DFT results

formula	system	method	remark	Maxwellian-averaged ionization rate coefficient at an electron temperature of 2 eV [m³/s]	Maxwellian-averaged ionization rate coefficient at an electron temperature of 3 eV [m³/s]	Maxwellian-averaged ionization rate coefficient at an electron temperature of 5 eV [m³/s]	Maxwellian-averaged ionization rate coefficient at an electron temperature of 10 eV [m³/s]
gaseous WFCl3	name: trichlorofluorotungsten	binary-encounter-Bethe (BEB) theory on Hartree-Fock orbitals with an ωB97M-V threshold	not checked against measurements; Hartree-Fock's electronic state may differ from DFT's	3.2e-16	2.4e-15	1.6e-14	9e-14
gaseous Ge(vinyl)3	name: trivinylgermanium	binary-encounter-Bethe (BEB) theory on Hartree-Fock orbitals with an ωB97M-V threshold	not checked against measurements	1e-15	5.8e-15	3e-14	1.4e-13
gaseous Si(GeH3)(OMe)3	name: (germyl)trimethoxysilane	binary-encounter-Bethe (BEB) theory on Hartree-Fock orbitals with an ωB97M-V threshold	not checked against measurements	3e-16	2.7e-15	2e-14	1.2e-13
gaseous AuBr3	name: gold tribromide	binary-encounter-Bethe (BEB) theory on Hartree-Fock orbitals with an ωB97M-V threshold	not checked against measurements; its ionization threshold is unsure; Hartree-Fock's electronic state may differ from DFT's	4.1e-16	3.6e-15	2.4e-14	1.2e-13
gaseous NbOCl2	name: dichlorooxoniobium	binary-encounter-Bethe (BEB) theory on Hartree-Fock orbitals with an ωB97M-V threshold	not checked against measurements; Hartree-Fock's electronic state may differ from DFT's	1.8e-16	1.7e-15	1.3e-14	7.1e-14
gaseous AlMe3(NMe3)	name: trimethyl(trimethylamine)aluminium	binary-encounter-Bethe (BEB) theory on Hartree-Fock orbitals with an ωB97M-V threshold	not checked against measurements	6.9e-16	5e-15	3.1e-14	1.6e-13
gaseous SiMe2(nPr)	name: dimethyl(propyl)silicon	binary-encounter-Bethe (BEB) theory on Hartree-Fock orbitals with an ωB97M-V threshold	not checked against measurements	8.4e-16	4.7e-15	2.6e-14	1.3e-13
gaseous SCl2	name: sulfur dichloride	binary-encounter-Bethe (BEB) theory on Hartree-Fock orbitals with an ωB97M-V threshold	not checked against measurements	2.4e-16	2e-15	1.3e-14	6.7e-14
gaseous GaH3(PMe3)	name: trihydrido(trimethylphosphine)gallium	binary-encounter-Bethe (BEB) theory on Hartree-Fock orbitals with an ωB97M-V threshold	not checked against measurements	6.4e-16	4.5e-15	2.6e-14	1.2e-13
gaseous SnCl2(OiPr)	name: dichloro(isopropoxo)tin	binary-encounter-Bethe (BEB) theory on Hartree-Fock orbitals with an ωB97M-V threshold	not checked against measurements	3e-16	2.8e-15	2.1e-14	1.2e-13
gaseous BF3(OH2)	name: aquatrifluoroboron	binary-encounter-Bethe (BEB) theory on Hartree-Fock orbitals with an ωB97M-V threshold	not checked against measurements; its ionization threshold is unsure	9.8e-18	1.9e-16	2.5e-15	2.3e-14
gaseous RuCpMe(CO)	name: carbonyl(cyclopentadienyl)(methyl)ruthenium	binary-encounter-Bethe (BEB) theory on Hartree-Fock orbitals with an ωB97M-V threshold	not checked against measurements; Hartree-Fock's electronic state may differ from DFT's	9e-16	5.6e-15	3.1e-14	1.5e-13